First-principles data

r²SCAN+rVV10 run on 3-layer stack of MoSi2N4 in AbBcBbA BcCaCcB CbBaBbC stacking, stacking listed bottom to top, anions in uppercase (remark: not checked against measurements) finished: binding energy per interface between layers = 28.05 meV/Å², electrostatic potential offset between vacuum plateaus (top minus bottom) = 130.6 mV, 2D polarization Pz (+z upward, normal to the layers) = 1.156 pC/m
LDA run on a 5-layer stack of BN in Ab Bc Ca Ac Ca stacking, sites lettered from the bottom, anions in capitals (remark: not checked against measurements; the LDA lacks long-range dispersion) finished: binding energy per interface between layers = 10.15 meV/Å²
r²SCAN+rVV10 run on 5-layer stack of WSe2 in AbA CaC BcB AbA BaB stacking, stacking listed bottom to top, anions in uppercase (remark: not checked against measurements) finished: binding energy per interface between layers = 22.05 meV/Å², electrostatic potential offset between vacuum plateaus (top minus bottom) = 145.3 mV, 2D polarization Pz (+z upward, normal to the layers) = 1.287 pC/m
optB86b-vdW run on bilayer heterojunction with a BN top layer and a polar CuBiP2Se6 bottom layer, √7×√7 on 1×1, 19° twist, polar layer lattice-matched by strain, its polarization P directed away from BN, contact at its Cu-free surface (remark: not checked against measurements) finished: interlayer binding energy per unit area = 18.57 meV/Å², vertical distance between the nearest atomic planes of adjacent layers = 3.440 angstrom, voltage of the top-side vacuum with respect to the bottom-side vacuum = -0.120 V